{"compound": "Ca2Ag3AuSi2S8", "space_group": "P2, No. 3", "method": "DFT (PBEsol)", "remark": "doubtful: the cell and its end members may not have kept one structure", "mixing energy relative to CaAu2SiS4 and CaAg2SiS4 in the I222 structure [meV per atom]": 4.201}